DFT results

Calculations on Rb4MgCl6 (space group R-3c) with TDDFT on the F centre (PBE0, in an embedded cluster) yield a mean F-band absorption energy E_abs from time-dependent DFT of 2.57 eV, a position of the lowest-energy component of the F-center band from time-dependent DFT of 2.29 eV and a F-band splitting from TDDFT of 0.59 eV.
With TDDFT on the F centre (PBE0, in an embedded cluster), we obtain for Ca3MgO4 (space group Pm-3m) a mean F-band absorption energy E_abs from time-dependent DFT of 3.89 eV, a position of the lowest-energy component of the F-center band from time-dependent DFT of 3.89 eV and a F-band splitting from TDDFT of 0.00 eV.
Calculations on BaSr3O4 (space group Pm-3m) with TDDFT on the F centre (PBE0, in an embedded cluster) yield a mean F-band absorption energy E_abs from time-dependent DFT of 3.13 eV, a position of the lowest-energy component of the F-center band from time-dependent DFT of 3.13 eV and a F-band splitting from TDDFT of 0.00 eV.
Calculations on sodium bromide (space group P63/mmc) with TDDFT on the F centre (PBE0, in an embedded cluster) yield a mean F-band absorption energy E_abs from time-dependent DFT of 2.39 eV, a position of the lowest-energy component of the F-center band from time-dependent DFT of 2.30 eV and a F-band splitting from TDDFT of 0.27 eV.
With TDDFT on the F centre (PBE0, in an embedded cluster), we obtain for zinc-blende calcium sulfide a mean F-band absorption energy E_abs from time-dependent DFT of 2.40 eV, a position of the lowest-energy component of the F-center band from time-dependent DFT of 2.40 eV and a F-band splitting from TDDFT of 0.00 eV.
Calculations on zinc-blende beryllium selenide (space group F-43m) with TDDFT on the F centre (PBE0, in an embedded cluster) yield a mean F-band absorption energy E_abs from time-dependent DFT of 2.62 eV, a position of the lowest-energy component of the F-center band from time-dependent DFT of 2.62 eV and a F-band splitting from TDDFT of 0.00 eV.
With TDDFT on the F centre (PBE0, in an embedded cluster), we obtain for Cs2MgF4 (space group I4/mmm) a mean F-band absorption energy E_abs from time-dependent DFT of 2.93 eV, a position of the lowest-energy component of the F-center band from time-dependent DFT of 2.836 eV and a F-band splitting from TDDFT of 0.14 eV.
Calculations on K4CaF6 (space group R-3c) with TDDFT on the F centre (PBE0, in an embedded cluster) yield a mean F-band absorption energy E_abs from time-dependent DFT of 3.31 eV, a position of the lowest-energy component of the F-center band from time-dependent DFT of 3.02 eV and a F-band splitting from TDDFT of 0.76 eV.
Calculations on zinc-blende beryllium oxide with TDDFT on the F centre (PBE0, in an embedded cluster) yield a mean F-band absorption energy E_abs from time-dependent DFT of 5.81 eV, a position of the lowest-energy component of the F-center band from time-dependent DFT of 5.81 eV and a F-band splitting from TDDFT of 0.00 eV.
Calculations on matlockite-type barium fluorobromide with TDDFT on the F centre (PBE0, in an embedded cluster) yield a mean F-band absorption energy E_abs from time-dependent DFT of 2.54 eV, a position of the lowest-energy component of the F-center band from time-dependent DFT of 2.44 eV and a F-band splitting from TDDFT of 0.31 eV.
With TDDFT on the F centre (PBE0, in an embedded cluster), we obtain for CsRbSe (space group P4/nmm) a mean F-band absorption energy E_abs from time-dependent DFT of 2.00 eV, a position of the lowest-energy component of the F-center band from time-dependent DFT of 1.856 eV and a F-band splitting from TDDFT of 0.22 eV.
With TDDFT on the F centre (PBE0, in an embedded cluster), we obtain for Rb2CaCl4 (space group I4/mmm) a mean F-band absorption energy E_abs from time-dependent DFT of 2.23 eV, a position of the lowest-energy component of the F-center band from time-dependent DFT of 2.13 eV and a F-band splitting from TDDFT of 0.30 eV.